Calculated properties

r2SCAN+rVV10 gives the added Co atom (originally bonded to 4 Cl) carrying 1 THF on CoCl₂(101̄4) with an extra CoCl₂ formula unit (1.49 nm² cell) a Bader charge of the Co atom of 1.18 e, a net Bader charge of all ligands of 0.08 e, a Δz of the Co atom (positive outward) of 0.78 Å, a shortest Co–surface bond length of 2.25 Å and a remaining back-bond count of the Co atom to the surface of 2.